Simulation summary

Q: What does DFT (LDA) give for HfTlKF6 in P312?
A: The cell volume per atom is 18 Å3/atom.

Task: estimate the DD-r²SCANH result for magnesium orthogermanate in Fd-3m (+2.4% uniaxial strain along [001]).
Answer: computed minimum direct band gap 6.712 eV
When Mg2GeO4 (spinel, Fd-3m) is measured, the optical gap is 5.1 eV (film, spectroscopic ellipsometry).

Q: What does HISS give for titanium monoarsenide in P-6m2?
A: The net magnetic moment μ is 0.5 μ_B/atom.

Task: estimate the DFT-PBEsol result for Ti2MoNi in P4/mmm (remark: doubtful).
Answer: Fermi velocity averaged over the Fermi surface 2.844 10⁵ m/s